Simulation summary

optB88-vdW//rev-vdW-DF2 predicts that an adlayer of atomic H on Al/Cu-terminated θ-CuAl2(101) (1.41 nm² cell) (remark: not checked against measurements; lies above a mixture of thinner and denser layers in rev-vdW-DF2) has a mean formation energy per adsorbate (8.5 per nm², against H2(g)) of -0.11 eV. rev-vdW-DF2 gives the CHC(ads) layer on TiSi(210) (Si-term., b < c < a) (0.97 nm² surface supercell) (remark: not checked against measurements; the surface itself rearranges; at best metastable in rev-vdW-DF2; lies above a mixture of thinner and denser layers in rev-vdW-DF2) a mean formation energy per adsorbate (8.2 per nm², against CH4(g) and H2(g)) of 3.37 eV. optB88-vdW//rev-vdW-DF2 gives I adatoms on the Si-terminated (011) surface of PtSi (axes b < a < c) (1.58 nm² surface supercell) (remark: not checked against measurements; lies above a mixture of thinner and denser layers in rev-vdW-DF2) a mean formation energy per adsorbate (8.9 per nm², against I2(g)) of -0.90 eV. r2SCAN+rVV10//rev-vdW-DF2 predicts that molybdenum (321) substrate carrying an adsorbed layer of atomic aluminum (1.11 nm² surface supercell) (remark: not checked against measurements) has a mean formation energy per adsorbate (0.9 per nm², against Al(s)) of -1.30 eV, a mean formation energy per adsorbate (5.4 per nm², against Al(s)) of -1.58 eV, a mean formation energy per adsorbate (10.8 per nm², against Al(s)) of -1.25 eV and a mean formation energy per adsorbate (16.2 per nm², against Al(s)) of -0.86 eV. optB88-vdW//rev-vdW-DF2 gives an adlayer of CHC on Si-terminated hexagonal MoSi2(10-11) (1.07 nm² cell) (remark: not checked against measurements; the surface itself rearranges) a mean formation energy per adsorbate (8.4 per nm², against CH4(g) and H2(g)) of 3.15 eV, a mean formation energy per adsorbate (9.4 per nm², against CH4(g) and H2(g)) of 3.28 eV, a mean formation energy per adsorbate (12.2 per nm², against CH4(g) and H2(g)) of 3.44 eV and a mean formation energy per adsorbate (14.1 per nm², against CH4(g) and H2(g)) of 3.72 eV. RPBE//rev-vdW-DF2 predicts that CN* on Ir(211) (1.09 nm² surface supercell) has a mean formation energy per adsorbate (0.9 per nm², against CH4(g), NH3(g) and H2(g)) of 2.32 eV, a mean formation energy per adsorbate (2.7 per nm², against CH4(g), NH3(g) and H2(g)) of 2.27 eV, a mean formation energy per adsorbate (4.6 per nm², against CH4(g), NH3(g) and H2(g)) of 2.48 eV, a mean formation energy per adsorbate (5.5 per nm², against CH4(g), NH3(g) and H2(g)) of 2.59 eV, a mean formation energy per adsorbate (6.4 per nm², against CH4(g), NH3(g) and H2(g)) of 2.69 eV and a mean formation energy per adsorbate (8.2 per nm², against CH4(g), NH3(g) and H2(g)) of 2.84 eV. rev-vdW-DF2 gives F adatoms on the Si-terminated (011) surface of IrSi (axes b < a < c) (1.57 nm² surface supercell) (remark: not checked against measurements; the surface itself rearranges; at best metastable in rev-vdW-DF2; may be far too high, as forms that rebuild the surface were set aside) a mean formation energy per adsorbate (12.7 per nm², against F2(g)) of -3.46 eV. rev-vdW-DF2 gives an adlayer of Cp on Si-terminated TaSi₂(101̄2) (2.04 nm² surface supercell) (remark: not checked against measurements) a mean formation energy per adsorbate (3.9 per nm², against CH4(g) and H2(g)) of 5.62 eV and a mean formation energy per adsorbate (4.9 per nm², against CH4(g) and H2(g)) of 5.80 eV. rev-vdW-DF2 gives a layer of Me-amd* on Ru(101̄5) (1.35 nm² cell, Me-amd: N,N'-dimethylacetamidinate) (remark: not checked against measurements) a mean formation energy per adsorbate (0.7 per nm², against CH4(g), NH3(g) and H2(g)) of 1.92 eV, a mean formation energy per adsorbate (1.5 per nm², against CH4(g), NH3(g) and H2(g)) of 2.13 eV, a mean formation energy per adsorbate (2.2 per nm², against CH4(g), NH3(g) and H2(g)) of 2.31 eV, a mean formation energy per adsorbate (3.0 per nm², against CH4(g), NH3(g) and H2(g)) of 2.40 eV and a mean formation energy per adsorbate (3.7 per nm², against CH4(g), NH3(g) and H2(g)) of 2.72 eV. optB88-vdW//rev-vdW-DF2 predicts that an adlayer of atomic F on Al-terminated γ-TiAl(110) (1.37 nm² cell) (remark: not checked against measurements; the surface itself rearranges; at best metastable in rev-vdW-DF2; lies above a mixture of thinner and denser layers in rev-vdW-DF2; may be far too high, as forms that rebuild the surface were set aside) has a mean formation energy per adsorbate (21.2 per nm², against F2(g)) of -4.52 eV. rev-vdW-DF2 predicts that an adlayer of atomic Sc on Sc/Si-terminated ScSi(010) (axes c < a < b) (1.16 nm² surface supercell) (remark: not checked against measurements; the program warned about an electronic state) has a mean formation energy per adsorbate (10.3 per nm², against Sc(s)) of 0.23 eV. optB88-vdW//rev-vdW-DF2 gives O/β-Mo₂N(001) (atomic adlayer, Mo/N-terminated substrate) (1.08 nm² surface supercell) (remark: not checked against measurements; the surface itself rearranges; at best metastable in rev-vdW-DF2; the program warned about an electronic state; may be far too high, as forms that rebuild the surface were set aside) a mean formation energy per adsorbate (17.6 per nm², against O2(g)) of -2.72 eV. r2SCAN+rVV10//rev-vdW-DF2 predicts that an adlayer of C2H5 on Al/Sc-terminated Al3Sc(111) (1.16 nm² cell) (remark: not checked against measurements) has a mean formation energy per adsorbate (7.7 per nm², against CH4(g) and H2(g)) of 1.54 eV, a mean formation energy per adsorbate (8.6 per nm², against CH4(g) and H2(g)) of 1.71 eV and a mean formation energy per adsorbate (10.3 per nm², against CH4(g) and H2(g)) of 1.97 eV. optB88-vdW//rev-vdW-DF2 predicts that an adlayer of acac on Ni/Si-terminated NiSi(010) (axes b < a < c) (1.16 nm² cell, acac: acetylacetonate) (remark: not checked against measurements; at best metastable in rev-vdW-DF2; a forced packing, past saturation) has a mean formation energy per adsorbate (5.2 per nm², against CH4(g), H2O(g) and H2(g)) of 5.06 eV. r2SCAN+rVV10//rev-vdW-DF2 predicts that adsorbed layer of F atoms on Al/Rh-terminated RhAl(110) (1.01 nm² surface supercell) (remark: not checked against measurements; the surface itself rearranges; may be far too high, as forms that rebuild the surface were set aside) has a mean formation energy per adsorbate (11.9 per nm², against F2(g)) of -3.76 eV. RPBE//rev-vdW-DF2 gives an adlayer of atomic C on N/Ti-terminated TiN(100) (1.07 nm² cell) (remark: not checked against measurements; the surface itself rearranges) a mean formation energy per adsorbate (5.6 per nm², against CH4(g) and H2(g)) of 3.66 eV, a mean formation energy per adsorbate (9.3 per nm², against CH4(g) and H2(g)) of 3.80 eV and a mean formation energy per adsorbate (11.2 per nm², against CH4(g) and H2(g)) of 3.84 eV.